DFT results

formula; space group; system; theory; remark; result
extra molybdenum atom in a low-density model of amorphous SiO2; -; charge 0, mean over cells; r²SCAN+rVV10 on r²SCAN geometries; "not checked against measurements; the glass is a bond-switching model; an electronic state is unsure"; barrier to migrate 10 Å from its lowest site 1.98 eV
H_i near a-SiO2 on β-Ga2O3(-201); -; 5.2 Å into the β-Ga2O3 from interface 1, bonded to 1 O at charge +1, bonded to 1 Ga at charge -1; HSE06; one site in one model; "net spin moment (charge state -1) 0.00 μB; length of the H atom's shortest bond, to Ga (charge state -1) 1.533 Å; intrinsic atomic orbital (IAO) charge of the H atom (charge state -1) -0.15 e"
amorphous HfO2 with a surface fluorine density of 6.7 nm⁻²; -; reacted XeF2 (split into Xe (with no bond to the surface) and 2 × F (on Hf)), coverage 0.84 per nm²; r²SCAN on r²SCAN+rVV10 geometries; "one small patch, and a learned potential made the glass; the surface is metastable, as it has a lower form; other products may be lower"; shift of the vacuum level by the adsorbate (relative to the adsorbate-free surface) 0.32 eV
decomposition of SiBr3Cl* to SiBr3* and Cl* on the Sc/Si-terminated (010) surface of ScSi indexed with c < a < b; -; -; optB88-vdW//rev-vdW-DF2; not checked against measurements; reaction energy (each species adsorbed separately) -1.27 eV
Zn_i near the a-HfO2/a-InGaZn4O7 interface; -; 7.1 Å into the amorphous InGaZn4O7 from interface 2, bonded to 4 O + 1 Zn at charge +2, Fermi level at the VBM of amorphous InGaZn4O7, against hcp Zn; HISS; "one site in one model; a hybrid's energy for a metal is a doubtful reference; not checked against measurements"; formation energy (charge +2) -6.11 eV
bare tungsten (110) substrate; -; "band of the rock of CH3 bonded to Si (mixed with the rock of CH3 bonded to Si and W; the higher in wavenumber of 2 such; one mode per cell) at the reacting site after the step SiMe3(NMe2) → SiMe3* + NMe2*, 1.1 nm² cell"; rev-vdW-DF2; "such values missed their lab check in r2SCAN+rVV10; the product may have lower forms"; harmonic wavenumber 799 cm-1
rutile-phase TiO2 containing 1 Lu and 1 Ta in place of Ti atoms per 16 formula units; -; lowest arrangement found, stress-free, space group Cm, the ideal rutile cell's axes a ≤ b; PBEsol on r²SCAN+rVV10 geometries; "not checked against measurements; the rutile cell can't hold a distortion that may lower it"; "mean Born effective charge of Ta along a 7.39 e; mean Born effective charge of Ta along b 7.39 e; mean Born effective charge of Ta along c 8.65 e; mean Born effective charge of O along a -3.05 e; mean Born effective charge of O along b -3.05 e; mean Born effective charge of O along c -3.68 e"
bilayer of BiTeCl (Te-Bi-Cl from the bottom) in AbC BaC stacking; -; sites lettered from the bottom, anions in capitals; r²SCAN+rVV10; not checked against measurements; "valence band maximum relative to the vacuum above (at 0.24 of the way from Γ to K) -7.098 eV; share of the valence band maximum on layer 1 from the bottom 6 %; share of the valence band maximum on layer 2 from the bottom 94 %; conduction band minimum relative to the vacuum above (at Γ) -5.829 eV; share of the conduction band minimum on layer 1 from the bottom 93 %; share of the conduction band minimum on layer 2 from the bottom 7 %"
tetragonal TaAl3; I4/mmm, tetragonal; D022 structure, in shear on (110) along [1-10], other stresses relaxed; PBEsol; "not checked against measurements; in r2SCAN an instability sets in before the peak"; engineering shear strain at the peak stress 17.5 %
polar o-phase (Pca21) Hf0.5Zr0.5O2 (001) film with 6 layers of metal ions and vacuum on both sides; -; polar axis c, Hf and Zr in alternate planes, 1×2 cell, with 2 × (OH⁻ added on the positive face and H⁺ added on the negative face), doped with 1 Mg for Hf and 1 O vacancy per 53 Å² cell, dopants in the outermost cation layer at the polarization's negative face; r²SCAN+rVV10; "this method missed its lab check; includes a lasting rearrangement of the host; the doped film is only metastable with the dopants in the middle; includes a rearrangement of a face with the dopants in the middle"; segregation energy from the film's middle (negative if favorable) -1.228 eV per Mg
hydroxylated β-Ga2O3(010), with 5.8 terminal OH and 5.8 bridging OH per nm²; -; "surface O atom (bonded to 2 Ga, and to Ti of the adsorbate; 1.8 Å below the adsorbate-free surface's top heavy atom) beside the adsorbed product of the step O-H* + TiCl4 → O-TiCl3* + HCl, coverage 0.73 per nm²"; r²SCAN+rVV10; the product may have lower forms; "shortest bond length O-Ga 1.86 Å; longest bond length O-Ga 1.97 Å; bond length O-Ti (to the adsorbate) 1.88 Å"
single adatom of Mo on Al(111) with one quarter of its top-layer sites taken by Cu; -; -; RPBE; "not checked against measurements; the adatom is metastable, as it's lower once it enters or rearranges the surface; it may sink or react before it hops; the adatom is partly embedded, or the surface buckles under it; functionals disagree on its spin; the added element's arrangement is assumed"; "hopping diffusion barrier in the easiest direction 1.116 eV; barrier for exchange with a surface atom 0.045 eV"
amorphous In-Ga-O with In:Ga = 1:2; -; "O atom (bonded to 1 In and 3 Ga; 3.75 Å from the defect) at an O vacancy holding one H (charge +1; as H on metal; the missing O was bonded to 1 In and 2 Ga; nearest metals Ga at 1.9 Å, In at 2.3 Å, Ga at 2.5 Å, Ga at 2.8 Å and Ga at 3.5 Å)"; HSE06 on r²SCAN geometries; "such values missed their lab check; a learned potential made the glass"; quadrupole coupling C_Q of ¹⁷O 1.37 MHz
cleavage of B-O in BF2-OSi(OH)3 (cluster model for borosilicate glass) by 2 × HF, in water; -; 3 further explicit waters, etchant at 1 mol/L, its parts already together, associative path; r²SCAN-D4/SMD//B3LYP-D4; "this method missed its lab check; rough, as its top isn't a saddle"; "Gibbs energy barrier at 25 °C (largest rise from the reactants or any minimum reached first) 82.4 kJ/mol; log10 of the Eyring rate per bond in s⁻¹ (25 °C, 1 mol/L of preassociated etchant) -1.6"
amorphous InGaZnO_x (In/Ga/Zn molar ratio 3/1/1); -; "O atom (bonded to 3 In and 1 Zn; 2.87 Å from the defect) at interstitial H (charge +1; as a hydroxyl; nearest metals Zn at 2.3 Å, In at 2.6 Å, In at 2.6 Å, In at 2.6 Å and In at 3.0 Å)"; HSE06 on r²SCAN geometries; "such values missed their lab check; a learned potential made the glass; the structure isn't a minimum in HSE06; includes a lasting rearrangement of the glass"; quadrupole coupling C_Q of ¹⁷O 1.32 MHz
otherwise H-covered Si(001)-2×1 with rebonded SB steps; -; reaction SiH3Cl(g) → SiH2Cl* + H* (dissociative adsorption) at the two atoms of the upper terrace's last dimer (bare Si and bare Si), 4.73 nm² cell; transition-state theory on r²SCAN+rVV10; this method missed its lab check on barriers; "log10 of the rate of crossing the barrier in s⁻¹ (from the gas at 1 Torr, per free site, 400 °C) 1.5; log10 of the rate of crossing the barrier in s⁻¹ (from the gas at 1 Torr, per free site, 600 °C) 1.6; log10 of the rate of crossing the barrier in s⁻¹ (from the gas at 1 Torr, per free site, 800 °C) 1.7; log10 of the rate of crossing the barrier in s⁻¹ (from the gas at 1 Torr, per free site, 1000 °C) 1.8; log10 of the rate constant of crossing the barrier in s⁻¹ (from the adsorbed state, 400 °C) 9.1; log10 of the rate constant of crossing the barrier in s⁻¹ (from the adsorbed state, 600 °C) 9.5"